First-principles data

Formula	Symmetry	System	Method	Remark	Result	experiment
Zn$_{3}$BeTe$_{4}$	I$\bar{4}$2m	-	DFT-r2SCAN	-	calculated direct gap E$_{g}$^dir 2.30 eV	-
CuAlSeS	I2$_{1}$2$_{1}$2$_{1}$	-	HSE06 with spin-orbit coupling where it matters, averaged at 300 K, over all directions	-	⟨m$_{h}$*⟩ (HSE06) 1.11 m0	-
Cu4TiTe4	P-43m	-	r2SCAN+rVV10	-	volume 23.4 A^3/atom	-
Mn$_{3}$Ni$_{9}$Ga$_{4}$	Pm$\bar{3}$m	-	r2SCAN+DMFT at 600 K with a fixed double counting, paramagnetic, with an assumed rate for phonons	-	electrical resistivity at 600 K from dynamical mean-field theory 71 μΩ-cm; paramagnetic DMFT Seebeck coefficient at 600 K -5 uV/K	-
Nb$_{2}$Ni$_{3}$Ga	P6$_{3}$/mmc	(10$\bar{1}$2)-oriented surface	DFT-r2SCAN	-	electron work function 4.01 eV	-
MgAl2Te4	I-4	-	Boltzmann equation in r2SCAN	-	ratio of coherence conductivity κ$_{c}$ to total lattice thermal conductivity κ$_{L}$ at 300 K (BTE with the r2SCAN functional) 0.68 %; κ$_{ph}$ anisotropy ratio (max/min, 300 K, r2SCAN-BTE) 1.33; worst-direction phonon thermal conductivity k$_{ph}$ at 300 K (Boltzmann transport, r2SCAN) 4.92 W/m-K; ⟨Γ/ω⟩ (phonon BTE, r2SCAN, 300 K) 0.70 %; r²SCAN-calculated mean κ$_{ph}$ at 300 K 5.46 W/m-K	-
Mg$_{2}$NbN$_{3}$	C2/c	-	strained cells' stresses (r2SCAN)	-	longitudinal elastic stiffness given to AMSET 257 GPa	-
delafossite CuFeO$_{2}$	R$\bar{3}$m	double counting: following, kelvin: 600	PBEsol+DMFT at 600 K, paramagnetic	-	paramagnetic DMFT band gap 2.7 eV; largest persistent on-site moment along one axis in the paramagnetic DMFT solution 4.74 Bohr magnetons; largest equal-time local moment ⟨m_z²⟩^(1/2) from dynamical mean-field theory (DMFT) 4.76 Bohr magnetons	CuFeO2 (delafossite, R-3m): band gap 1.5 eV (indirect, approximate)
AgCd$_{2}$AlSe$_{4}$	I$\bar{4}$2m	-	r2SCAN+rVV10	-	formation energy per atom -0.72 eV per atom	-
NbV$_{3}$O$_{8}$	Cm	-	DFT-HSE06	-	calculated electronic band gap 2.37 eV	-
Y4RuIn3	Im-3m	-	DFT-r2SCAN	-	spin polarization of the current (negative for minority spin) 0.00 %; lowest intraband plasma frequency over all polarization directions 2.94 eV; free-carrier plasma frequency along the direction where it is highest 2.94 eV; ρλ 19.8 10⁻¹⁶ Ω m²; resistivity × electron MFP, best axis 19.8 10⁻¹⁶ Ω m²; ρ × λ (worst-case axis) 19.8 10⁻¹⁶ Ω m²	-
Nb3Pd	Pm-3n	-	r2SCAN, Reuss's bound at 300 K	-	r2SCAN Reuss-averaged bulk modulus at 300 K 190.5 GPa	-
La$_{2}$Bi$_{4}$O$_{9}$	C2	-	DFT-r2SCAN	-	static relative permittivity 39.9	-
chalcopyrite ZnGeP$_{2}$	-	-	Boltzmann equation in r2SCAN+rVV10	-	ratio of coherence conductivity κ$_{c}$ to total lattice thermal conductivity κ$_{L}$ at 300 K (BTE with the r2SCAN functional) 0.48 %; κ$_{ph}$ anisotropy ratio (max/min, 300 K, r2SCAN-BTE) 1.04; worst-direction phonon thermal conductivity k$_{ph}$ at 300 K (Boltzmann transport, r2SCAN) 42.47 W/m-K; ⟨Γ/ω⟩ (phonon BTE, r2SCAN, 300 K) 0.66 %; direction-averaged lattice contribution to the thermal conductivity at 300 K from Boltzmann transport theory at the r2SCAN level 43.54 W/m-K	thermal conductivity 0.35 W/(cm K) (chalcopyrite, single crystal)
SbAsSe$_{3}$	Pnma	-	r2SCAN+rVV10	-	formation energy per atom -0.20 eV per atom	-
Li2AgIn	F-43m	(100) surface	DFT-r2SCAN	-	specific surface energy 0.84 J m-2	-
TaAu$_{3}$	P4/mmm	-	DFT-r2SCAN	-	spectral width of the hyperbolic region 0.00 eV; C* 14.5; lightness in CIE L*a*b* colour space 80; CIELAB red–green component 0.00; b* 14; minimum plasma frequency over polarization directions 5.15 eV	-
Ni$_{2}$CoO$_{4}$ spinel	Fd$\bar{3}$m	double counting: fixed, bands: pbesol, kelvin: 600, wavelength: 5000	PBEsol+DMFT at 600 K with no U on the anions and a fixed double counting	-	calculated paramagnetic-state gap in the dynamical mean-field theory calculation of optical properties 0.0 eV; DMFT reflectance at 5000 nm 82 %; absorption coefficient at a wavelength of 5000 nm from dynamical mean-field theory 24.6 per μm; DMFT optical spectral weight below 0.5 eV relative to band theory 82 %; DMFT-calculated solar-weighted absorptance of the optically smooth metal 47.3 %; visible light transmittance of a 10 nm metal film (DMFT) 52 %	-
SmThN$_{2}$	R$\bar{3}$m	-	r2SCAN+rVV10	-	formation energy per atom -1.83 eV per atom	-
Cu2MgSnTe4	I-42m	-	r2SCAN+rVV10	-	magnetic moment per atom 0.00 Bohr magnetons per atom	-
MnFe$_{2}$Co$_{3}$	P4/mmm	(001)-oriented surface	DFT-r2SCAN	-	specific surface energy 2.38 J m-2	-
Sr$_{2}$Zn$_{3}$(PO$_{4}$)$_{2}$(TeO$_{3}$)$_{2}$	P2$_{1}$/c	-	r2SCANh	without LO-TO splitting	ω$_{max}$(Γ) 1118 cm-1	-
AlHf4N3	P63/mmc	-	DFT-PBEsol	-	volume 13.4 A^3/atom	-
CaHfPt	P4/nmm	-	r2SCAN+rVV10	-	mass density 9.22 g/cm3; energy above the convex hull of competing phases 28 meV atom⁻¹; E$_{coh}$ per atom 5.80 eV per atom; DOS at E$_{F}$ 0.77 per eV per atom	-
Cu$_{2}$MoO$_{5}$	C2/m	-	r2SCAN+U	-	mean free path at which the normalized cumulative κ$_{ph}$ reaches 0.5 at 300 K in r²SCAN+U BTE calculations 10.1 nm; r2SCAN+U BTE 4ph share of heat-carrying phonon scattering at T = 300 K 26.0 %; increase in κ$_{L}$ for isotopically pure versus natural material at 300 K in r2SCAN+U 0.33 %	-
Sc$_{3}$CuSi$_{2}$	Pnma	-	r2SCAN+rVV10	-	volume 18.2 A^3/atom	-
Ba2ZnSi2O7	C2/c	-	r2SCAN+U	-	mass density 4.72 g/cm3	Ba2ZnSi2O7 (C2/c): density 4.75 g/cm³ (Eu-doped)
ZnAlON	Pmc2$_{1}$	temperature: 300	Boltzmann equation in the hybrid HSE06	-	orientationally averaged κ$_{ph}$ at T = 300 K from the BTE with HSE06 force constants 26.63 W/m-K; lattice thermal conductivity along the least conductive direction at 300 K (BTE, HSE06) 23.12 W/m-K; anisotropy factor κ$_{lat}$(max)/κ$_{lat}$(min) at T = 300 K from the BTE with the HSE06 hybrid functional 1.30; mean ratio of phonon linewidth to phonon frequency at 300 K from the Boltzmann equation with HSE06 force constants 1.04 %; proportion of lattice thermal conductivity due to interband phonon tunnelling at 300 K (Boltzmann transport, HSE06) 0.62 %	-
Zn$_{2}$TeS	Cm	-	DFT-r2SCAN	-	r2SCAN phonon thermal conductivity in the a direction at 300 K from Boltzmann transport theory 10.27 W/m-K; b-axis lattice thermal conductivity at 300 K from the Boltzmann transport equation with r2SCAN 12.22 W/m-K; lattice thermal conductivity along the c axis at 300 K (BTE, r2SCAN) 10.41 W/m-K; phonon MFP at 50% of cumulative κ$_{L}$ at 300 K from the Boltzmann transport equation with r2SCAN 164.0 nm; lattice contribution to the thermal conductivity at 300 K (directional average, single isotope per element, r2SCAN + BTE) 11.42 W/m-K; four-phonon contribution to the total scattering rate of heat-carrying phonons at 300 K (BTE, r2SCAN) 15.2 %	-
BaZnO$_{2}$	P3$_{1}$21	-	HSE06, on the structure from r2SCAN	-	ion-clamped dielectric constant from the HSE06 hybrid functional 3.60	-
Th$_{2}$Se$_{5}$	Pbcn	temperature: 600, carriers: holes, doping: 19	DFT-r2SCAN	-	fraction of hole scattering due to polar phonons in the pure crystal at 600 K 66 %; inverse hole lifetime due to polar phonons in the impurity-free crystal at 600 K 114.6 per ps; p-type conductivity at p = 10¹⁹ cm⁻³ and 600 K (AMSET) 73 S/cm; deformation potential E$_{def}$ of the valence band 5.5 eV; electronic contribution to the dielectric constant as entered in AMSET 19.4	-
SnSb$_{2}$Te$_{3}$	P3m1	-	DFT-r2SCAN	-	mass density 6.23 g/cm3; energy above the convex hull of competing phases 7 meV atom⁻¹; E$_{coh}$ per atom 2.68 eV per atom; DOS at E$_{F}$ 0.02 per eV per atom	-